{"formula": "monoclinic Cs2Se3S2", "sg": "C2/m, monoclinic", "xc": "r2SCAN+rVV10", "colour CIELAB (L*)": 56, "colour CIELAB (a*)": -1, "colour CIELAB (b*)": -1, "colour CIELAB (C*)": 1}
{"formula": "Y2Pd3CuAl4", "sg": "P-4m2", "xc": "DFT-r2SCAN", "colour CIELAB (L*)": 85, "colour CIELAB (a*)": -1, "colour CIELAB (b*)": 22, "colour CIELAB (C*)": 22}
{"formula": "orthorhombic LaMgPd2In4", "sg": "Amm2, orthorhombic", "xc": "DFT-r2SCAN", "colour CIELAB (L*)": 80, "colour CIELAB (a*)": 1, "colour CIELAB (b*)": 1, "colour CIELAB (C*)": 1}
{"formula": "orthorhombic Sr2PdZn5", "sg": "Cmcm, orthorhombic", "xc": "DFT-r2SCAN", "colour CIELAB (L*)": 87, "colour CIELAB (a*)": -1, "colour CIELAB (b*)": 3, "colour CIELAB (C*)": 3}
{"formula": "orthorhombic Y2NiRhAl4", "sg": "Amm2, orthorhombic", "xc": "DFT-r2SCAN", "colour CIELAB (L*)": 77, "colour CIELAB (a*)": 1, "colour CIELAB (b*)": 0.00, "colour CIELAB (C*)": 1}
{"formula": "cubic ZrNi4Au", "sg": "F-43m, cubic", "xc": "DFT-r2SCAN", "colour CIELAB (L*)": 82, "colour CIELAB (a*)": 1, "colour CIELAB (b*)": 13, "colour CIELAB (C*)": 13}
{"formula": "LiMgGe", "sg": "Pmmn", "xc": "DFT-r2SCAN", "colour CIELAB (L*)": 73, "colour CIELAB (a*)": 6, "colour CIELAB (b*)": -10, "colour CIELAB (C*)": 11}
{"formula": "Ni2PtSi", "sg": "Fmmm", "xc": "DFT-r2SCAN", "colour CIELAB (L*)": 82, "colour CIELAB (a*)": 0.00, "colour CIELAB (b*)": 5, "colour CIELAB (C*)": 5}
{"formula": "tetragonal MgTi2Ir2CuAl2", "sg": "P-4m2, tetragonal", "xc": "DFT-r2SCAN", "colour CIELAB (L*)": 79, "colour CIELAB (a*)": -4, "colour CIELAB (b*)": 7, "colour CIELAB (C*)": 8}
{"formula": "tetragonal NiPd2Zn4", "sg": "I4/mmm, tetragonal", "xc": "DFT-r2SCAN", "colour CIELAB (L*)": 84, "colour CIELAB (a*)": -2, "colour CIELAB (b*)": 13, "colour CIELAB (C*)": 13}
{"formula": "tetragonal MgRh2Si", "sg": "P4/mmm, tetragonal", "xc": "DFT-r2SCAN", "colour CIELAB (L*)": 76, "colour CIELAB (a*)": 2, "colour CIELAB (b*)": 3, "colour CIELAB (C*)": 4}
{"formula": "monoclinic Zr2ZnAl2", "sg": "C2/m, monoclinic", "xc": "DFT-r2SCAN", "colour CIELAB (L*)": 74, "colour CIELAB (a*)": 2, "colour CIELAB (b*)": 4, "colour CIELAB (C*)": 4}